DFT results

Calculations on Ga$_2$In$_2$PSb$_3$ (space group R3m) with MACE-MPA-0 (machine-learned potential) yield a G$_{VRH}$ of 20.83 GPa, a polycrystalline Young's modulus (Hill) of 54.63 GPa, an elastic constant C$_{11}$ of 81.45 GPa, an elastic constant C$_{12}$ of 32.76 GPa, an elastic constant C$_{13}$ of 29.59 GPa and an elastic constant C$_{33}$ of 88.62 GPa.
Calculations on Al$_3$In$_2$As$_2$Sb$_3$ (space group R3m) with SevenNet-0 (machine-learned potential) yield a G$_{VRH}$ of 16.59 GPa, a polycrystalline Young's modulus (Hill) of 44.56 GPa, an elastic constant C$_{11}$ of 68.98 GPa, an elastic constant C$_{12}$ of 35.11 GPa, an elastic constant C$_{13}$ of 34.87 GPa and an elastic constant C$_{33}$ of 79.25 GPa.
With PET-OMat-S (machine-learned potential), we obtain for Ru$_3$Mn$_3$Nb$_2$TaTi$_3$ (space group Cmm2) a G$_{VRH}$ of 93.75 GPa, a polycrystalline Young's modulus (Hill) of 244.2 GPa, a Γ-point frequency of the computational cell's topmost phonon branch of 326.9 1/cm, a mixing enthalpy with respect to P4mm TiNbMnRu and P4mm TiTaMnRu of 0.813 meV per atom, a ν$_{VRH}$ of 0.302 and a polycrystalline longitudinal sound velocity of 5.971 km s⁻¹.
With PET-OMAD-S (machine-learned potential), we obtain for MgCa$_2$H$_6$ (space group P-3m1) a G$_{VRH}$ of 38.55 GPa, a polycrystalline Young's modulus (Hill) of 92.43 GPa, an elastic constant C$_{11}$ of 90.35 GPa, an elastic constant C$_{12}$ of 22.52 GPa, an elastic constant C$_{13}$ of 32.91 GPa and an elastic constant C$_{33}$ of 106.7 GPa.